First-principles data

[r2SCAN] InGaZnO4 (space group R3m) doped with 1.4×10²¹ cm⁻³ Mn on 11.1% of the In sites, crystal with Ga and Zn in separate layers, periodic array of neutral dopants, at the undoped r2SCAN lattice, no spin-orbit coupling (remark: not checked against measurements): atom-projected weight of Mn at the conduction band edge E_C = 1.0 %, conduction band edge spin splitting (minority minus majority) = 0.015 eV